Computed values

We ran LC-ωPBE-D3(BJ)/SMD//B3LYP-D4 on the aqueous cleavage of the In-N bond of [In(OH)3-NH2]⁻ (a cluster model of InN in an alkali) by F⁻ (3 further explicit waters, etchant at 1 mol/L, a path on which the metal first binds the new group) (remark: this method missed its lab check; the change with temperature is unreliable; continuum solvation is poor at so high a charge; the metal has fewer neighbors than in many solids, so may react far more easily than its film; the metal may hold too few waters; ωB97M-V's barriers on metals are below measured ones) and found that its log₁₀(k_TST/s⁻¹) per bond (80 °C, [etchant] = 1 M) is 8.7.

When a Zn atom (bonded to 4 O; 3.84 Å from the defect) at an O vacancy (charge +2; the missing O was bonded to 1 Ga and 2 Zn; nearest metals Zn at 2.5 Å, Zn at 2.5 Å, Ga at 2.9 Å, Ga at 3.1 Å and Ga at 3.4 Å) in a-GaZnO (Ga:Zn = 1:2) is calculated with LAK on r²SCAN geometries (remark: such values missed their lab check; a learned potential made the glass; includes a lasting rearrangement of the glass), the ⁶⁷Zn NMR quadrupolar coupling parameter C_Q is -25.7 MHz.